Calculated properties

Task: estimate the PBEsol result for MgHfNi$_2$ [Fm$\bar{3}$m].
Answer: enthalpy of formation -0.34 eV/atom

Q: What does PET-MAD-S 1.6 (machine-learned potential) give for YCu$_2$Si [P6$_3$/mmc]?
A: The enthalpy of formation is -0.49 eV/atom.

Task: estimate the PET-OMat-S (machine-learned potential) result for CoPdSi$_2$ [Pmc2$_1$].
Answer: enthalpy of formation -0.53 eV/atom

Task: estimate the HSE06 result for CdZn$_5$Te$_6$ [P3m1].
Answer: calculated band-gap energy 1.91 eV